First-principles data

crystal	space group	functional	mean atomic volume [Å^3/atom]
RePdP2	P2/m, no. 10	r2SCAN+rVV10	14.7